DFT results

Q: What does r²SCAN on r²SCAN+rVV10 geometries give for a C atom (bonded to 3 H and C; one of 4 alike) of intact adsorbed Zr(NEtMe)4 on hydroxylated monoclinic ZrO2(-111), with 4.5 bridging OH per nm² (coverage 0.75 per nm²) (remark: a bond of the surface opens)?
A: The ground-state Bader charge of C is 0.08 e, the Bader charge of C with the core hole (hole charge included) is -1.09 e, the core-hole-induced increase in the adsorbate's Bader electron count (overestimates CT) is 0.13 and the range (max − min) of C 1s shifts over like atoms in the initial-state approximation is 0.16 eV.

Q: What does r²SCAN on r²SCAN+rVV10 geometries give for a C atom (in C4H10GaO3; bonded to 2 H, C and Ga; one of 2 alike) of the adsorbed product of the step O-GaEt2* + O3 → O-GaEt(CH2CH2-OOOH)* (earlier: GaEt3 binds at O-H and loses Et as C2H6) on α-cristobalite SiO$_{2}$(101) slab with single (Q3) silanols at a coverage of 4.9 nm⁻² (adsorption density 0.61 nm⁻²) (remark: the product may have lower forms)?
A: The ground-state Bader charge of C is -0.35 e, the Bader charge of C with the core hole (hole charge included) is -1.17 e, the core-hole-induced increase in the adsorbate's Bader electron count (overestimates CT) is 0.10 and the range (max − min) of C 1s shifts over like atoms in the initial-state approximation is 0.21 eV.

Task: estimate the r²SCAN on r²SCAN+rVV10 geometries result for a C atom (in C12H10Co2O6; bonded to O, C and 2 Co) of reacted dicobalt hexacarbonyl tert-butylacetylene (rearranged) on bare AlN(10-10) (coverage 0.59 per nm²) (remark: other products may be lower).
Answer: ground-state Bader charge of C 0.43 e

Task: estimate the r²SCAN on r²SCAN+rVV10 geometries result for a C atom (bonded to H and 2 C; C-C 1.39 Å) of intact adsorbed pyridine on bare GaN(10-10) (coverage 1.01 per nm²).
Answer: ground-state Bader charge of C -0.09 e

Q: What does r²SCAN on r²SCAN+rVV10 geometries give for a C atom (bonded to 3 H and C) of intact adsorbed BuSH on distorted cubic TaN(100) without adsorbates (adsorption density 0.65 nm⁻²) (remark: the thin slab distorts; the surface is metastable, as it has a lower form; the hole is probably overscreened in this small cell)?
A: The Bader charge of C with the core hole (hole charge included) is -1.12 e and the core-hole-induced increase in the adsorbate's Bader electron count (overestimates CT) is 0.43.

Task: estimate the r²SCAN on r²SCAN+rVV10 geometries result for a C atom (bonded to 3 H and N; one of 4 alike) of intact adsorbed Zr(NEtMe)4 on pristine molybdenum (110) substrate (adsorption density 0.65 nm⁻²).
Answer: ground-state Bader charge of C 0.31 e, Bader charge of C with the core hole (hole charge included) -0.80 e, core-hole-induced increase in the adsorbate's Bader electron count (overestimates CT) 0.55 and range (max − min) of C 1s shifts over like atoms in the initial-state approximation 0.32 eV

Q: What does r²SCAN on r²SCAN+rVV10 geometries give for a C atom (bonded to H and 2 C, and to 3 W of the surface) of intact adsorbed Pt(MeCp)Me3 on pristine tungsten (110) substrate (adsorption density 0.88 nm⁻²) (remark: partly dissociated, with a bond stretched by over 18%; at best metastable, as a reacted form is lower)?
A: The ground-state Bader charge of C is -0.45 e, the Bader charge of C with the core hole (hole charge included) is -1.19 e and the core-hole-induced increase in the adsorbate's Bader electron count (overestimates CT) is 0.82.

Q: What does r²SCAN on r²SCAN+rVV10 geometries give for a C atom (in C9H24N3Zr; bonded to 2 H, N and C; one of 3 alike) of the adsorbed product of the step O-H* + Zr(NEtMe)4 → O-Zr(NEtMe)3* + HNEtMe on hydroxylated hexagonal La2O3(0001), with 10.0 OH per nm² (coverage 0.83 per nm²) (remark: one of several forms of this termination; the surface is metastable, as it has a lower form; the product may have lower forms)?
A: The ground-state Bader charge of C is 0.46 e and the range (max − min) of C 1s shifts over like atoms in the initial-state approximation is 0.39 eV.

Q: What does r²SCAN on r²SCAN+rVV10 geometries give for a C atom (bonded to 3 H and C) of intact adsorbed Pt(MeCp)Me3 on clean Ge(100)-p(2×2) with buckled dimers (adsorption density 0.78 nm⁻²) (remark: partly dissociated, with a bond stretched by over 18%; at best metastable, as a reacted form is lower)?
A: The ground-state Bader charge of C is 0.01 e, the Bader charge of C with the core hole (hole charge included) is -1.15 e and the core-hole-induced increase in the adsorbate's Bader electron count (overestimates CT) is 0.21.

Q: What does r²SCAN on r²SCAN+rVV10 geometries give for a C atom (in CH3Ga; bonded to 3 H and Ga) of reacted GaMe3 (split into CH3Ga (on N) and 2 × CH3 (on Si)) on pristine (10$\bar{1}$0) facet of β-phase Si$_{3}$N$_{4}$ (adsorption density 0.76 nm⁻²) (remark: other products may be lower)?
A: The ground-state Bader charge of C is -0.45 e, the Bader charge of C with the core hole (hole charge included) is -1.23 e and the core-hole-induced increase in the adsorbate's Bader electron count (overestimates CT) is 0.30.

Task: estimate the r²SCAN on r²SCAN+rVV10 geometries result for a C atom (in C2H5Zn; bonded to 3 H and C) of the adsorbed product of the step ZnEt2 → ZnEt* + Et* on bare wurtzite ZnO(10-10) (coverage 0.75 per nm²) (remark: the product may have lower forms).
Answer: ground-state Bader charge of C -0.03 e, Bader charge of C with the core hole (hole charge included) -1.07 e and core-hole-induced increase in the adsorbate's Bader electron count (overestimates CT) 0.15

Q: What does DFT (r2SCAN) give for one C atom captured by the Ni monovacancy in NiSi (nickel monosilicide) (Pnma) (C coordinated by 4 Si and 1 Ni)?
A: The QTAIM atomic charge q(C) is -2.54 e and the Bader atomic volume of carbon is 13.9 Å^3.

Task: estimate the r²SCAN on r²SCAN+rVV10 geometries result for a C atom (bonded to H and 2 O) of intact adsorbed HCOOH on chlorinated rutile TiO2(110), with 2.6 terminal Cl and 2.6 bridging Cl per nm² (adsorption density 0.87 nm⁻²).
Answer: ground-state Bader charge of C 1.68 e

Task: estimate the r²SCAN on r²SCAN+rVV10 geometries result for a C atom (bonded to 2 H, O and C; one of 4 alike) of intact adsorbed Si(OEt)4 on clean m-HfO$_{2}$(001) (adsorption density 0.95 nm⁻²) (remark: the surface is metastable, as it has a lower form; partly dissociated, with a bond stretched by over 18%; at best metastable, as a reacted form is lower).
Answer: ground-state Bader charge of C 0.46 e, Bader charge of C with the core hole (hole charge included) -0.59 e, core-hole-induced increase in the adsorbate's Bader electron count (overestimates CT) 0.14 and range (max − min) of C 1s shifts over like atoms in the initial-state approximation 0.27 eV

Task: estimate the r²SCAN on r²SCAN+rVV10 geometries result for a C atom (in CH3O3S; bonded to 3 H and S) of reacted MeSO3H (split into CH3O3S (on Cu) and H (on O)) on clean Cu$_{2}$O(111) (adsorption density 0.81 nm⁻²) (remark: another termination may be more stable; the surface is metastable, as it has a lower form; includes a rearrangement of the slab; other products may be lower; less sure, as electrons probably drifted into a level that the hole pulls down).
Answer: Bader charge of C with the core hole (hole charge included) -1.17 e and core-hole-induced increase in the adsorbate's Bader electron count (overestimates CT) 0.16

Task: estimate the r²SCAN on r²SCAN+rVV10 geometries result for a C atom (in C5H16NSi, which has no bond to the surface; bonded to 3 H and Si; one of 3 alike) of reacted SiMe3(NMe2) (turned into C5H16NSi (with H from the slab, with no bond to the surface)) on amorphous Ta2O5 with 4.7 OH per nm² (coverage 0.79 per nm²) (remark: one small patch, and a learned potential made the glass; the surface is metastable, as it has a lower form; other products may be lower).
Answer: ground-state Bader charge of C -0.81 e, Bader charge of C with the core hole (hole charge included) -1.43 e, core-hole-induced increase in the adsorbate's Bader electron count (overestimates CT) 0.06 and range (max − min) of C 1s shifts over like atoms in the initial-state approximation 0.48 eV

Q: What does r²SCAN on r²SCAN+rVV10 geometries give for a C atom (bonded to O and Co, and to O of the surface) of intact adsorbed dicobalt hexacarbonyl tert-butylacetylene on pristine (0001) facet of α-phase Al$_{2}$O$_{3}$ (adsorption density 0.73 nm⁻²) (remark: a bond of the surface opens; less sure, as electrons probably drifted into a level that the hole pulls down)?
A: The Bader charge of C with the core hole (hole charge included) is 0.48 e and the core-hole-induced increase in the adsorbate's Bader electron count (overestimates CT) is 0.71.

Task: estimate the r²SCAN on r²SCAN+rVV10 geometries result for a C atom (in C8H20N2Si; bonded to 3 H and C; C-C 1.52 Å) of reacted SiH2(NHtBu)2 (split into C8H20N2Si (on O and Ru) and 2 × H (on Ru)) on Ru(0001) surface with a 1/4 ML p(2×2) oxygen adlayer in hcp hollow sites (adsorption density 0.57 nm⁻²) (remark: other products may be lower).
Answer: ground-state Bader charge of C -0.01 e, Bader charge of C with the core hole (hole charge included) -1.10 e and core-hole-induced increase in the adsorbate's Bader electron count (overestimates CT) 0.43

Q: What does r²SCAN on r²SCAN+rVV10 geometries give for a C atom (bonded to H and 2 O) of intact adsorbed HCOOH on clean InP(110) (adsorption density 0.68 nm⁻²)?
A: The ground-state Bader charge of C is 1.63 e.

Task: estimate the r²SCAN on r²SCAN+rVV10 geometries result for a C atom (bonded to H, 2 C and O) of intact adsorbed AlMe2(OiPr) on dimerized Si(100) (2×1) with a monolayer of F, one on each dimer atom (adsorption density 0.85 nm⁻²) (remark: at best metastable, as a reacted form is lower; less sure, as electrons probably drifted into a level that the hole pulls down).
Answer: Bader charge of C with the core hole (hole charge included) -0.67 e and core-hole-induced increase in the adsorbate's Bader electron count (overestimates CT) 0.22

Task: estimate the DFT (r2SCAN) result for migration of the C interstitial in TiAlN$_{2}$ (I4$_{1}$/amd) (kick-out ground state C_N, highest-energy saddle point of three-dimensional diffusion, nearest neighbours of C: 2 N, 1 Al, 1 Ti).
Answer: QTAIM atomic charge q(C) -1.00 e and Bader atomic volume of carbon 8.6 Å^3

Q: What does r²SCAN on r²SCAN+rVV10 geometries give for a C atom (bonded to H and 2 C, and to 2 Co of the surface; one of 2 alike) of intact adsorbed thiophene on pristine cobalt (0001) substrate (adsorption density 1.19 nm⁻²) (remark: at best metastable, as a reacted form is lower)?
A: The ground-state Bader charge of C is -0.15 e, the Bader charge of C with the core hole (hole charge included) is -1.21 e and the core-hole-induced increase in the adsorbate's Bader electron count (overestimates CT) is 0.84.

Task: estimate the r²SCAN on r²SCAN+rVV10 geometries result for a C atom (bonded to 3 H and C; one of 2 alike) of intact adsorbed acetylacetone (enol) on bare zinc-blende ZnS(110) (adsorption density 0.82 nm⁻²).
Answer: ground-state Bader charge of C -0.07 e, Bader charge of C with the core hole (hole charge included) -1.14 e, core-hole-induced increase in the adsorbate's Bader electron count (overestimates CT) 0.11 and range (max − min) of C 1s shifts over like atoms in the initial-state approximation 0.21 eV

Q: What does r²SCAN on r²SCAN+rVV10 geometries give for a C atom (bonded to H, 2 C and Mg; one of 5 alike) of adsorbed MgCp2 (with a ligand detached from its metal) on clean NiAl(110) (adsorption density 1.08 nm⁻²) (remark: partly dissociated, with a bond stretched by over 18%)?
A: The ground-state Bader charge of C is -0.28 e, the Bader charge of C with the core hole (hole charge included) is -1.32 e, the core-hole-induced increase in the adsorbate's Bader electron count (overestimates CT) is 0.50 and the range (max − min) of C 1s shifts over like atoms in the initial-state approximation is 0.12 eV.